{"formula": "gas-phase reaction Rh(iPr-amd)(CO)2 + NH3 → Rh(NH2)(CO)2 + HiPr-amd", "case": "iPr-amd: N,N'-diisopropylacetamidinato", "xc": "transition-state theory on r²SCAN-D4//PBE0-D3(BJ)", "remark": "not checked against measurements; the saddle lies below the separated products; the barrier from the reactants' complex may be much higher", "log10 of the rate per molecule in s⁻¹ under 100 Pa of the co-reactant (200 °C)": -5.5, "log10 of the rate per molecule in s⁻¹ under 100 Pa of the co-reactant (300 °C)": -2.9, "log10 of the rate per molecule in s⁻¹ under 100 Pa of the co-reactant (400 °C)": -1.0}
{"formula": "AlN", "case": "Sb_Al defect, 1×10²⁰ cm⁻³ of defects in the +2 charge state, neglecting phonon-carrier scattering", "xc": "HSE06 (partly with r²SCAN force constants) + T-matrix and Boltzmann transport", "remark": "the same calculation in r2SCAN missed its lab check on dopants that give free carriers", "mean phonon-defect scattering rate from the mass change alone (2 THz) [ns⁻¹]": 2.1, "mean phonon-defect scattering rate from the mass change alone (3 THz) [ns⁻¹]": 19, "mean phonon-defect scattering rate from the mass change alone (4 THz) [ns⁻¹]": 180, "mean phonon-defect scattering rate from the mass change alone (6 THz) [ns⁻¹]": 140, "mean phonon-defect scattering rate from the mass change alone (8 THz) [ns⁻¹]": 59, "mean phonon-defect scattering rate from the mass change alone (12 THz) [ns⁻¹]": 70}
{"formula": "Al3Ni", "sg": "Pnma, orthorhombic", "case": "Al_Ni-V_Ni pair", "xc": "GGA-PBEsol", "remark": "the same calculation in r2SCAN missed its lab check on diffusion in compounds; a lower path may exist", "migration barrier (along a) [eV]": 2.84, "activation energy of diffusion, formation plus migration (along a, stoichiometric crystal at 300 °C) [eV]": 5.41, "migration barrier (along b) [eV]": 2.21, "activation energy of diffusion, formation plus migration (along b, stoichiometric crystal at 300 °C) [eV]": 4.78, "migration barrier (along c) [eV]": 2.84, "activation energy of diffusion, formation plus migration (along c, stoichiometric crystal at 300 °C) [eV]": 5.41}
{"formula": "individual aluminum atom on otherwise adsorbate-free silicon (100) with rows of buckled dimers forming a p(2×2) structure", "xc": "GGA-PBEsol", "remark": "the same calculation in r2SCAN+rVV10 missed its lab check on metal adatoms", "adsorption energy from the free atom (negative if bound) [eV]": -3.363}
{"formula": "clean C54-TiSi2(001) surface", "case": "reaction MoO2Cl2 → MoO2Cl2* (between the inhibitors) at a full inhibitor layer of pyridine (bound by pyridine → C5H4N* + H*; 3.8 per nm²), in-plane cell area 1.57 nm², pressure of the gas 10 Pa", "xc": "transition-state theory on rev-vdW-DF2//r²SCAN+rVV10", "remark": "not checked against measurements; a lower path may exist; from a constrained structure, not a true saddle; the adsorbed precursor is ionized, so this holds only at about one per cell; the product can fall back, so it assumes a further step that takes 1 s; the slab has a lower form; the top may be a constrained point on the way into the layer; with estimated vibrations", "log10 of the net rate per site in s⁻¹, ignoring competing reactions (250 °C)": 2.6, "log10 of the net rate per site in s⁻¹, ignoring competing reactions (400 °C)": -1.1, "log10 of the net rate per site in s⁻¹, ignoring competing reactions (550 °C)": -3.4}
{"formula": "F at the Ir(111)/β-Si3N4(0001) coincidence interface", "case": "1.60 nm² of interface per solute atom, surface cell ratio 25:3, relative rotation 30°, residual Si3N4 strain 3.2% / 3.2%", "xc": "r²SCAN", "remark": "this method missed its lab check; an idealized interface, with no sites tried inside the Si3N4; may not be fully relaxed; includes a transfer of charge that parted faces wouldn't have", "Rice-Wang change in the work of separation per solute atom (negative if embrittling) (solute on the Si3N4 fracture surface) [eV]": -2.22, "change in the work of separation per area (solute on the Si3N4 fracture surface) [J/m²]": -0.22}
{"formula": "first intermediate in the aqueous cleavage of the Si-N bond of Si(NH2)2(OH)-NHSiH3 (a cluster model of silicon nitride) by OH⁻ with N(CH3)4⁺", "case": "3 further explicit waters, etchant at 1 mol/L, its parts already together, associative path; at this point: adduct", "xc": "ωB97M-V/SMD//B3LYP-D4", "Si-N Wiberg bond order (bond to the leaving group)": 0.71, "intrinsic atomic orbital charge on the central Si [e]": 1.74, "intrinsic atomic orbital charge on the leaving N [e]": -1.17}
{"formula": "gas-phase reaction CFCOH → CHF + CO", "xc": "ωB97M-V//PBE0-D3(BJ)", "remark": "not checked against measurements", "reaction enthalpy at 298 K [kJ/mol]": 43.7}
{"formula": "a-In–Ga–Zn–O with cation ratio In:Ga:Zn = 5:1:6", "case": "O atom (bonded to 3 In and 1 Zn at 1.96 to 2.54 Å), pristine structure from quench run 2", "xc": "LAK on r²SCAN geometries", "remark": "such values missed their lab check; a learned potential made the glass", "quadrupole coupling C_Q of ¹⁷O [MHz]": -2.65}
{"formula": "dissociative electron ionization of gaseous Zn(O2CH) to rearranged O2CH⁺ + Zn + 2e⁻", "xc": "r²SCAN-D4//ωB97X-D3(BJ)", "remark": "not checked against measurements", "thermochemical threshold energy at 0 K [eV]": 9.91}
{"formula": "bare copper(111)", "case": "reaction CH3O3S* → CH3O2S* + O* at a full inhibitor layer of methanesulfonic acid (bound by MeSO3H → CH3SO3* + ½ H2; 5.4 per nm²), surface cell area 1.48 nm²", "xc": "r²SCAN+rVV10", "remark": "other bonds change too", "S-O distance at the transition state (a bond that the reaction breaks) [Å]": 1.99, "lower bound on the transition state's imaginary frequency [cm-1]": 460, "zero-point correction to the activation barrier [eV]": -0.08}
{"formula": "a-In–Ga–Zn–O with cation ratio In:Ga:Zn = 10:1:1", "case": "O atom (bonded to 1 In, 1 Ga and 1 Zn at 1.86 to 2.07 Å), pristine structure from quench run 4", "xc": "r²SCAN", "remark": "such values missed their lab check; a learned potential made the glass", "quadrupole coupling C_Q of ¹⁷O [MHz]": 5.56, "field-gradient asymmetry η": 0.29}
{"formula": "HfZrO4", "sg": "Cmmm", "case": "W on Zr's site", "xc": "r²SCAN", "remark": "the spin is unsure", "local moment on the W atom (charge -1, in its PAW sphere) [μB]": 2.43}
{"formula": "hydroxylated α-cristobalite SiO2(101) (single silanols, 4.9 OH/nm²)", "case": "band of the O-H stretch of weakly hydrogen-bonded OH bonded to Si (2 modes per cell) at the reacting site before the step O-H* + SiMe2(NMe2)2 → O-SiMe(NMe2)2* + CH4, 1.6 nm² surface cell", "xc": "GGA-PBEsol", "remark": "such values missed their lab check in r2SCAN+rVV10", "harmonic wavenumber (intensity-weighted mean) [cm-1]": 3492}
{"formula": "gas-phase silylation reaction SiH(CH3)3 + Si2H6 → CH3SiH(CH3)SiH3 + SiH3CH3", "xc": "PW6B95-D3(BJ)//ωB97X-D3(BJ)", "remark": "not checked against measurements", "reaction enthalpy at 298 K [kJ/mol]": 6.0}
{"formula": "the reaction Ti(N(CH3)2)3* → Ti(N(CH3)2)2* + N(CH3)2* on Al-terminated γ-TiAl(110)", "xc": "RPBE//rev-vdW-DF2", "remark": "may include the slab's own magnetism; the program warned about an electronic state", "activation barrier from the adsorbed reactant [eV]": 1.06}
{"formula": "a-In–Ga–Zn–O with cation ratio In:Ga:Zn = 2:3:1", "case": "O atom (neighbours Ga at 1.84 Å (which has 3 O), In at 2.09 Å (5 O), In at 2.15 Å (6 O); 3.53 Å from the defect) at an O vacancy holding one H (charge 0; as H on metal; the missing O was bonded to 1 In and 2 Ga; nearest metals Ga at 1.9 Å, In at 1.9 Å, Ga at 2.1 Å, Ga at 3.1 Å and Ga at 3.6 Å)", "xc": "LAK on r²SCAN geometries", "remark": "not checked against measurements; a learned potential made the glass; this form is never the stable one in HSE06", "isotropic ¹⁷O hyperfine coupling [MHz]": -41.6, "principal ¹⁷O hyperfine value (smallest in size) [MHz]": -30.1, "principal ¹⁷O hyperfine value (middle in size) [MHz]": -30.5, "principal ¹⁷O hyperfine value (largest in size) [MHz]": -64.3}
{"formula": "gaseous PH2(CF3)", "case": "name: (trifluoromethyl)phosphine", "xc": "ωB97M-V//ωB97X-D3(BJ)", "change in the cation's energy on relaxing from the neutral's geometry [eV]": -0.79}
{"formula": "ZnS", "sg": "P6_3mc, hexagonal", "case": "extrinsic (extra-plane) stacking fault on (0001)", "xc": "HSE06 on r²SCAN geometries", "remark": "not checked against measurements", "fault energy [mJ/m²]": -9.6}
{"formula": "a-InGaZnO4", "case": "O atom (bonded to 2 In and 2 Zn; 2.69 Å from the defect) at an O vacancy holding one H (charge -1; as H on metal; the missing O was bonded to 1 In and 2 Ga; nearest metals Ga at 1.5 Å, Zn at 1.6 Å, Zn at 2.3 Å, Ga at 2.5 Å and Ga at 3.0 Å)", "xc": "HSE06 on r²SCAN geometries", "remark": "such values missed their lab check; a learned potential made the glass; metals trap two of the electrons, and in HSE06 such forms are almost never as stable as charge +1", "quadrupole coupling C_Q of ¹⁷O [MHz]": 2.66}
{"formula": "gas-phase addition Mo((CH3)3CN)2(N(CH3)2)2 + NH3 → Mo((CH3)3CNH)((CH3)3CN)(N(CH3)2)2(NH2)", "xc": "r²SCAN-D4//ωB97X-D3(BJ)", "remark": "not checked against measurements", "reaction enthalpy at 298 K [kJ/mol]": 19.8}
{"formula": "Si2N2O on (001) silicon", "case": "Si dangling bond (backed by three Si, a centre of the Pb family) near the interface, 0.8 Å into the Si from interface 1, total charge 0, reaction: Si-H + HF → Si-F + H2", "xc": "RPBE + transition-state theory with a kT/h prefactor", "remark": "one path at one site in one model; an end point may not be fully relaxed; not checked against measurements", "log10 of the zero-point-corrected reverse rate per second (at 125 °C)": 0.1, "log10 of the zero-point-corrected reverse rate per second (at 400 °C)": 5.6}
{"formula": "amorphous HfO2 with 6.7 OH per nm²", "case": "reaction O-[C3H9Si]* + HfCp(NMe2)3 → O-Hf(C5H5)(NMe2)2* + [C3H9Si]NMe2 (HfCp(NMe2)3 = (cyclopentadienyl)tris(dimethylamido)hafnium) at a full inhibitor layer of (dimethylamino)trimethylsilane (bound by SiMe3(NMe2) + H* → SiC3H9* + C2H7N; 2.5 per nm²), 1.19 nm² cell", "xc": "r²SCAN+rVV10", "remark": "not checked against measurements; one patch of a glass that a learned potential made; other bonds change too; the separated products may be too high", "reaction energy (from the separated reactants to the separated products) [eV]": -0.11}
{"formula": "the aqueous oxidation of the Si-Si bond of Si(OH)3-SiH3 (a cluster model of silicon) by HO2⁻", "case": "1 further explicit water, etchant at 1 mol/L, multistep oxidation", "xc": "r²SCAN-D4/SMD//B3LYP-D4", "remark": "this method missed its lab check; with so few waters the separated reactants lie too high, so the etchant seems too reactive", "Gibbs energy barrier at 25 °C (largest rise from the reactants or any minimum reached first) [kJ/mol]": 23.4, "log10 of the Eyring rate per bond in s⁻¹ (25 °C, 1 mol/L of etchant)": 8.7}